1. amorphous InGaZnO4 of low density (5.53 g/cm³), Ga atom (bonded to 4 O; 3.01 Å from the defect) at interstitial H (charge -1; as a hydroxyl; nearest metals Ga at 2.3 Å, Ga at 2.4 Å, Ga at 3.0 Å, Ga at 3.0 Å and Ga at 3.1 Å): HSE06 on r2SCAN geometries (remark: such values missed their lab check; a learned potential made the glass; metals trap two of the electrons, and in HSE06 such forms are almost never as stable as charge +1; includes a lasting rearrangement of the glass) C_Q (e²qQ/h) of ⁷¹Ga -14.6 MHz